DFT results

SrYGa4 [F-43m, No. 216] was studied in r²SCAN+D3(BJ), where its E_f equals -0.52 eV/atom.
Within DFT-r2SCAN, CuNi3In4 [Im-3m, No. 229] is found to have an E_f of -0.06 eV/atom.
Within DFT (LDA), Sb3Se2 [R-3m, No. 166] is found to have an E_f of -0.12 eV/atom.
TiAl2Si2 [P-3m1, No. 164] was studied in RPA@r²SCAN, where its E_f equals -0.08 eV/atom.
Sr2TlInBr2Cl4 [P1] was studied in MACE-MPA-0 (machine-learned potential), where its E_f equals -1.89 eV/atom.
Within r²SCAN+D3(BJ)-ATM, NaLi2VS2Se2 [Cmm2] is found to have an E_f of -1.16 eV/atom.
MgAgPdAu [Pmmm, No. 47] was studied in DFT (LDA), where its E_f equals -0.49 eV/atom.
Re3SnGe2 [P6/mmm] was studied in DFT-HSE06 (remark: doubtful: it includes the strain energy of another functional's geometry), where its E_f equals 0.36 eV/atom.
YPt2Ga3 [P6/mmm, No. 191] was studied in MS2 (remark: doubtful: it includes the strain energy of another functional's geometry), where its E_f equals -0.86 eV/atom.
Within DFT-r2SCAN, MgAl2B6 [R-3m, No. 166] is found to have an E_f of -0.14 eV/atom.
Within DFT-PBEsol, Ca2Co2AgAuGe4 [C222] (remark: not the ground state) is found to have an E_f of -0.34 eV/atom.
As measured, CdO (fcc, Fm-3m) has a formation enthalpy of -258.2 kJ/mol, or -1.338 eV/atom (298 K). B2 cadmium oxide was studied in DFT-r2SCAN, where its E_f equals -0.84 eV/atom.